{"compound": "Ti3Ta2Mo3", "space_group": "Immm", "method": "r2SCAN meta-GGA", "mean Bader charge (Ti) [e]": 1.08, "mean Bader charge (Ta) [e]": -0.03, "mean Bader charge (Mo) [e]": -1.07}